formula & space group & system & functional & work function φ [eV] \\
\hline
Ta2NbSi6 & C222 & (001) surface, 19.8 Å film & PBEsol & 4.15 \\